compound, symmetry, case, functional, remark, result
monoclinic hafnia, P2₁/c, "pair made of an O vacancy and Hf-site Sr (VO–SrHf), O site in a shell of 3 Hf, mean radius 2.08 Å, charge states +1 and 0 with net moments of 1 μB and 0 μB respectively", HISS, "one charge is never the lowest (negative U); the host also self-traps holes; from an extrapolated curve; such barriers missed their lab check, and real ones can be far lower", classical capture barrier from the configuration-coordinate curves (hole capture at charge 0) 0.03 eV; Marcus capture barrier (hole capture at charge 0) 0.03 eV
theta-Al2O3, C2/m, "F on O's site next to N on O's site, charge -1, spin 1/2, on the O site with 3 Al at a mean 1.83 Å and the O site with 4 Al at a mean 1.93 Å, about C1 symmetry, nucleus: Al with 6 O at 1.78 to 2.04 Å, 3.23 Å from the atom with the most spin", DD-PBE0 on HSE06 geometries, this charge is never the stable one, quadrupole coupling eQVzz/h of ²⁷Al -8.89 MHz; net spin on the atom (in its Voronoi cell) 0.014 electrons
"GaN(10-10), with one OH on each top Ga and one H on each top N, after replacing 6.1 OH per nm² by F", -, 0.99 nm² cell, HSE06//r2SCAN+rVV10, -, highest occupied level of the slab's upper half (relative to vacuum) -8.66 eV; lowest unoccupied level of the slab's upper half (relative to vacuum) -4.83 eV
"zinc-doped BeO, hexagonal BN-like polymorph with planarity enforced, 4.17% cation-site doping", -, "relaxed lattice parameters and positions (zero stress), one Be₄₆Zn₂O₄₈ SQS, no configurational averaging", r2SCAN, the same calculation in HSE06 missed its lab check, computed band gap (counting any defect levels) 5.94 eV
CHNHC on the mixed cobalt/silicon-terminated CoSi₂ (110) surface, -, -, r2SCAN+rVV10//rev-vdW-DF2, the same calculation in rev-vdW-DF2 missed its lab check, "formation energy (against CH4(g), NH3(g) and H2(g)) 3.24 eV"
sinoite (disilicon dinitride oxide), -, "Si-site Sc (ScSi), charge-state-specific ground-state geometry", HSE06, the supercell may bias an open shell's anisotropy; not checked against measurements, transition level above the valence band top at a hydrostatic volume change of -1.5% (+1/0) 0.112 eV; transition level above the valence band top at a hydrostatic volume change of +1.5% (+1/0) 0.050 eV; transition level above the valence band top at -2% biaxial strain in the (001) plane (+1/0) 0.195 eV; transition level above the valence band top at +2% biaxial strain in the (001) plane (+1/0) 0.033 eV; transition level above the valence band top at -1% strain under uniaxial stress along [100] (+1/0) 0.097 eV; transition level above the valence band top at +1% strain under uniaxial stress along [100] (+1/0) 0.058 eV
bare GaP(110), -, "etch step NF3(g) → F (on 1 Ga) + NF2 (on 1 P) (NF3 breaking its N-F bond), 1.25 nm² cell", rev-vdW-DF2//r2SCAN+rVV10, not checked against measurements, adsorption energy before reaction (negative if bound) -0.16 eV; reaction energy (from the separated reactants to the product) -2.20 eV
reaction NiCp(NO)* → Ni(Cp)* + NO* on Ni-terminated δ-Ni2Si(100) (axes b < a < c) precovered with 13.4 Si per nm², -, supercell area of 1.05 nm², harmonic transition-state theory on rev-vdW-DF2, "this method missed its lab check on clean surfaces' barriers; may be too fast, as any rise to the separated fragments isn't counted", log10 of the reaction probability per collision from the gas (300 °C) 0.0
(101) surface of α-cristobalite SiO₂ with a single-silanol density of 4.9 nm⁻², -, "N atom (in C7H13N2Zr; bonded to 2 C and Zr) of the adsorbed product of the step O-Zr(C5H5)(NMe2)2* + NH3 → O-Zr(C5H5)(NH2)(NMe2)* + HNMe2 (earlier: ZrCp(NMe2)3 binds at O-H and loses NMe2 as HNMe2), at a coverage of 0.61/nm²", PBEsol ΔSCF on r2SCAN+rVV10 geometries, not checked against measurements; the product may have lower forms, "core-level N 1s binding-energy shift (relative to N bonded to 2 C and Zr in gaseous ZrCp(NMe2)3, a mean over 3 such atoms) 0.65 eV"
amorphous indium gallium zinc oxide with an atomic ratio of In:Ga:Zn = 1:1:4, -, "O atom (bonded to 1 In, 1 Ga and 1 Zn; 2.99 Å from the defect) at an O vacancy holding one H (charge +1; as H on metal; the missing O was bonded to 1 In and 2 Zn; nearest metals Zn at 1.7 Å, Zn at 1.7 Å, Zn at 2.8 Å, In at 3.0 Å and In at 3.3 Å)", LAK on r2SCAN geometries, such values missed their lab check; a learned potential made the glass; includes a lasting rearrangement of the glass, quadrupole coupling C_Q of ¹⁷O 3.61 MHz
ordered Hf₀.₅Zr₀.₅O₂, Pc, "Hf-site W (WHf), polar orthorhombic phase, Hf and Zr in alternate (001) planes, charge -1, spin 3/2, about C1 symmetry, nucleus: O with 1 Zr at 2.11 Å, 1 Hf at 2.12 Å and 1 W at 2.13 Å, 2.13 Å from the atom with the most spin", HSE06, -, isotropic ¹⁷O hyperfine coupling a 1.70 MHz; axial ¹⁷O hyperfine coupling b (A∥ = a + 2b) 1.48 MHz; net spin on the atom (in its Voronoi cell) 0.087 electrons; net s spin on the atom (in its PAW sphere) -0.001 electrons; net p spin on the atom (in its PAW sphere) 0.013 electrons
4H-silicon carbide, P6₃mc, "pair made of Si-site Ge and C-site F (GeSi–FC), 4H polytype, charge -1, on the C site with 4 Si at 1.88 to 1.90 Å and the Si site with 4 C at 1.88 to 1.89 Å, atom: F with 1 Si at 1.64 Å, part of the defect", r2SCAN, -, Bader charge of F (ground state) -0.94 e
"Ge(111), with one H on each top Ge atom", -, "etch step (*Ge)2GeH2 → the surface without it + GeH2(g) (GeH2 leaving; once the site has reacted with 1 H2), 1.25 nm² cell", r2SCAN+rVV10, this method missed its lab check on desorption; includes the relief of any strain from the step before, reaction energy (to the separated products) 3.45 eV
amorphous form of Ga₂O₃, -, "O atom (bonded to 3 Ga; 3.87 Å from the defect) at interstitial H (charge -1; as a hydroxyl; nearest metals Ga at 2.4 Å, Ga at 2.4 Å, Ga at 2.6 Å, Ga at 2.6 Å and Ga at 2.6 Å)", LAK on r2SCAN geometries, such values missed their lab check; a learned potential made the glass; metals trap two of the electrons; includes a lasting rearrangement of the glass, quadrupole coupling C_Q of ¹⁷O 5.78 MHz
amorphous form of In₂O₃, -, "O atom (bonded to 3 In; 2.18 Å from the defect) at interstitial H (charge -1; as a hydroxyl; nearest metals In at 2.6 Å, In at 2.7 Å, In at 2.7 Å, In at 2.9 Å and In at 3.5 Å)", r2SCAN, "not checked against measurements; a learned potential made the glass; it may ionize in a larger cell; metals trap two of the electrons, and in HSE06 such forms are almost never as stable as charge +1; includes a lasting rearrangement of the glass; without the cell's charged background, about 0.2 eV higher per unit of positive charge; with the core hole its sign may differ", initial-state O 1s binding-energy shift (relative to its element's mean in the defect-free film) -0.18 eV; initial-state O 1s binding-energy shift (relative to the same atom without the defect) -0.15 eV
diamond cubic Si, Fd-3m, "S on Si's site next to Se on Si's site, charge +1, spin 1/2, about C3v symmetry, nucleus: Si with 4 Si at 2.35 to 2.36 Å, 3.86 Å from the atom with the most spin, mean of 3 alike", PBEsol on HSE06 geometries, probably depends on the cell's size; sensitive to the k-mesh; the isotropic part lacks core polarization, isotropic ²⁹Si hyperfine coupling a -13.3 MHz; axial ²⁹Si hyperfine coupling b (A∥ = a + 2b) -0.32 MHz
Si DB backed by three C atoms near the 4H-SiC(0001)/Al₂O₃ interface, -, "0.8 Å into the 4H-SiC from interface 1, the Si face, (0001), of 4H-SiC against Al2O3, total charge 0, reaction: Si• + HCl → Si-Cl + H", LC-ωPBE, one path at one site in one model; a doubtful saddle; no saddle lies above both ends; not checked against measurements, energy of the transition state relative to the neutral dangling bond alone and HCl in the gas 1.18 eV
the aqueous cleavage of the Zr-O bond of Zr(OH)3-OZr(OH)3 (a cluster model of ZrO2) by water, -, "2 further explicit waters, in pure water, hydrolysis", LC-ωPBE-D3(BJ)/SMD//B3LYP-D4, "this method missed its lab check; in ωB97M-V/SMD it lies below a neighboring minimum, so is no barrier from that side; includes the metal's uptake of water; the metal may hold too few waters; forms with a further bridge, which can be much lower, were left out", "Gibbs energy of the transition state relative to the separated reactants (Zr-O breaks, 25 °C) -11.9 kJ/mol"
formation of CH₃CH(CH₃)O* and H* from CH₃CH(CH₃)OH* on the Rh(111) slab with EtCp preadsorbed at a surface density of 1.9 nm⁻², -, supercell area of 1.57 nm², rev-vdW-DF2, this method missed its lab check on clean surfaces' barriers; it binds differently on the clean surface; the clean surface's cell may differ in width, "energy of the transition state less that on the clean surface, both relative to the gas -0.02 eV"
amorphous In-Ga mixed oxide with a molar In-to-Ga ratio of 1:1, -, "O atom (bonded to 1 In and 2 Ga at 1.81 to 2.18 Å), quenched, defect-free, sample ID 5", LAK on r2SCAN geometries, such values missed their lab check; a learned potential made the glass, quadrupole coupling C_Q of ¹⁷O 4.16 MHz
one gallium atom adsorbed on the bare (0001) face of β-phase Si₃N₄, -, -, transition-state theory on r2SCAN+rVV10, "this method missed its lab check on barriers; the adatom is metastable, as it's lower once it enters or rearranges the surface; the surface is metastable, as it has a lower form; the prefactor is assumed, and may be tenfold off", rate per path of hopping in the easiest direction (25 °C) 210 s⁻¹; rate per path of hopping in the easiest direction (100 °C) 33000 s⁻¹; rate per path of hopping in the easiest direction (250 °C) 1.2e+07 s⁻¹; rate per path of hopping in the easiest direction (400 °C) 3.2e+08 s⁻¹
Al₂O₃ on SiO₂/Si(001), -, Si atom (bonded to 3 Si at 2.40 to 2.46 Å; 0.0 Å from the defect's centre; 0.2 Å into the Si from the Si/SiO2 interface at the channel's upper face) at a Si dangling bond (backed by three Si) (charge -1; 0.2 Å into the Si from the Si/SiO2 interface at the channel's upper face) in a stack, HSE06 ΔSCF, atoms' shifts narrowly missed their lab check; one small model of the interface; the frozen core made Si's shifts 12% too large in test molecules, core-level Si 2p binding-energy shift (relative to the same atom without the defect) -1.55 eV
additional O atom in a-Mo₃₆Si₁₈N₄₆, -, "over-cell mean, most stable site occupation 0.5 in equilibrium with triplet O₂ treated as an ideal gas", RPBE on rescaled r2SCAN geometries, "not checked against measurements; a most stable site has a host atom moved to another place, and a lower one may have been missed; a learned potential made the glass", log10 of the gas pressure in bar (25 °C) -85.6; log10 of the gas pressure in bar (100 °C) -66.4; log10 of the gas pressure in bar (400 °C) -32.6
"bare tetragonal SrTiO3(001), SrO-ended", -, "ordered monolayer of the thiol C6H6S (R-SH → RS* + H*, R = phenyl, H* on a surface anion)", optB88-vdW on rev-vdW-DF2 geometries, "not checked against measurements; a small difference, which magnifies errors; at one density or more, protons moved, so the layer isn't quite the equation's product", "reaction energy per added molecule (on going from 3.30 to 4.95 per nm², negative if favourable) -1.2 eV"
amorphous indium gallium zinc oxide with an atomic ratio of In:Ga:Zn = 2:3:1, -, "Ga atom (bonded to 4 O; 3.98 Å from the defect) at an O vacancy (charge 0; the missing O was bonded to 1 In and 2 Ga; nearest metals Ga at 1.5 Å, In at 1.9 Å, Ga at 2.4 Å, Ga at 3.3 Å and Ga at 3.7 Å)", HSE06 on r2SCAN geometries, such values missed their lab check; a learned potential made the glass, quadrupole coupling C_Q of ⁷¹Ga 28.1 MHz
gas-phase ion-pair formation e⁻ + GaMe(Me-amd) → Ga(Me-amd)⁺ + CH3⁻ + e⁻, -, "Me-amd: N,N'-dimethylacetamidinato", CCSD(T)//ωB97X-D3(BJ), not checked against measurements, thermochemical threshold energy at 0 K 8.57 eV
"Si(OH)₃-C₆H₅ cluster (modelling a low-k film, as deposited or after a plasma) undergoing Si-C bond cleavage by F⁻ in water", -, "1 M etchant, 3 more waters treated explicitly, associative channel", ωB97M-V/SMD//B3LYP-D4, this method missed its lab check, gas-phase electronic part of the Gibbs energy barrier at 25 °C -10.4 kJ/mol; continuum solvation part of the Gibbs energy barrier at 25 °C 80.5 kJ/mol; zero-point part of the Gibbs energy barrier at 25 °C 5.6 kJ/mol; thermal enthalpy part of the Gibbs energy barrier at 25 °C -5.0 kJ/mol; entropic (-TΔS) part of the Gibbs energy barrier at 25 °C 65.2 kJ/mol
gas-phase ligand exchange Sc(Me-amd)Cp2 + Si2H6 → ScHCp2 + CH3NC(CH3)N(CH3)SiH2SiH3, -, "Me-amd: N,N'-dimethylacetamidinate", r2SCAN-D4//ωB97X-D3(BJ), not checked against measurements, "transition-state enthalpy at 298 K (relative to the separated reactants, singlet path, step 2 of 2) 55.1 kJ/mol"
amorphous indium gallium zinc oxide with an atomic ratio of In:Ga:Zn = 1:4:1, -, "In atom (bonded to 5 O and 1 H; to 6 O without the defect; 2.02 Å from the defect) at an O vacancy holding one H (charge -1; as H on metal; the missing O was bonded to 1 In, 1 Ga and 1 Zn; nearest metals Ga at 1.7 Å, In at 2.0 Å, Zn at 2.2 Å, Ga at 3.2 Å and Ga at 3.7 Å)", LAK on r2SCAN geometries, "such values missed their lab check, which had only other elements; a learned potential made the glass; metals trap two of the electrons, and in HSE06 such forms are almost never as stable as charge +1", quadrupole coupling C_Q of ¹¹⁵In -183 MHz
2H-WSe2 (P63/mmc) with Re on 2% of the W sites (3.2×10²⁰ cm⁻³), -, "bulk layered crystal, periodic array of neutral dopants, at the undoped r2SCAN+rVV10 lattice, site symmetry mm2, no spin-orbit coupling", r2SCAN on r2SCAN+rVV10 geometries, "not checked against measurements; another form is close in energy, and other methods may prefer it", share of the conduction band edge on Re 4.8 %; spin splitting of the conduction band edge (minority minus majority) -0.052 eV
amorphous In-Zn mixed oxide with a molar In-to-Zn ratio of 1:2, -, "Zn atom (neighbours O at 1.83, 1.92 and 1.93 Å; nearest metal Zn at 2.78 Å; 2.28 Å from the defect) at an O vacancy (charge +2; the missing O was bonded to 1 In and 3 Zn; nearest metals Zn at 2.3 Å, In at 2.4 Å, Zn at 2.8 Å, Zn at 2.9 Å and Zn at 3.0 Å)", r2SCAN, such values missed their lab check; a learned potential made the glass, quadrupole coupling C_Q of ⁶⁷Zn 55.2 MHz; field-gradient asymmetry η 0.41
zinc-blende BP, F-43m, "F on P's site, charge -1, 1 unpaired electron, F relaxed off the site, no free-carrier scattering, 1e20 defects/cm³", r2SCAN + T-matrix and Boltzmann transport, this method missed its lab check on dopants that give free carriers; leaves out scattering by the defect's spin or reorientation, lattice thermal conductivity at 200 K 244 W/(m K); lattice thermal conductivity at 400 K 118 W/(m K); lattice thermal conductivity at 600 K 86.2 W/(m K)